First-principles data

Task: estimate the LDA result for Ru substituting for Al (site 2 of 2) in D022 TiAl3 in I4/mmm (1 in 27) (remark: doubtful: it includes the strain energy of another functional's geometry).
Answer: substitution energy 0.45 eV

Q: What does HSE06 give for Y3Mn4Sn4 in Immm, no. 71?
A: The calculated band gap is 0.00 eV.

Q: What does HSE06 give for a neutral Pd interstitial in CaLaPd5As2 in P4/mmm (36-atom cell, from the pure elements) (remark: doubtful: it includes the strain energy of another functional's geometry)?
A: The formation energy is 1.56 eV.

Task: estimate the OFR2 result for a neutral W vacancy in TaW2 in I4/mmm, no. 139 (27-atom cell).
Answer: density of states within about 0.4 eV of the Fermi level 0.523 states/eV per atom

Task: estimate the optB88-vdW result for a neutral Ba interstitial in Ba2Mg3AlGe4 in P-4m2 (30-atom cell, from the pure elements) (remark: doubtful: it includes the strain energy of another functional's geometry).
Answer: formation energy 4.21 eV

Task: estimate the HSE12s result for a two-dimensional (2D) nanosheet of titanium trichloride in C2/c, no. 15 (1 layer).
Answer: largest spin moment on one atom 0.887 μB

Task: estimate the r2SCAN+D3(BJ)-ATM result for In at the Ga position in YCu4Ga in Cmmm, no. 65 (1 in 6).
Answer: density of states within about 0.4 eV of the Fermi level 0.459 states/eV per atom

Task: estimate the PBEsol result for La2CoAg in P2_1/m, no. 11.
Answer: formation energy -0.16 eV per atom

Q: What does r2SCAN give for KMnSbI6 in P312, no. 149 (remark: doubtful)?
A: The hole mass (harmonic mean over directions) is 2.118 m_e.

Q: What does HSEsol give for Li substituting for Zr (3-fold site) in hexagonal ZrO in P-62m (1 in 18)?
A: The density of states within about 0.4 eV of the Fermi level is 0.185 states/eV per atom.

Q: What does r2SCAN give for a neutral Se vacancy (next to 2 V) in CsVSe3 in C222_1, no. 20 (40-atom cell)?
A: The mean outward shift of the defect site's first shell of neighbours is 0.378 Å and the largest shift of a host atom is 0.538 Å.

Task: estimate the optB88-vdW result for Sn at the As position in Sc5As4S in I4/m, no. 87 (1 in 16) (remark: doubtful: it includes the strain energy of another functional's geometry).
Answer: substitution energy 2.40 eV